Simulation summary

When the elementary step Ru(CH2CHCHCH2)(CO)* + * → Ru(CH2CHCHCH2)* + CO* on Ru(0001) is calculated with RPBE//rev-vdW-DF2, the forward barrier Ea,fwd, referenced to the adsorbed reactant is 0.30 eV.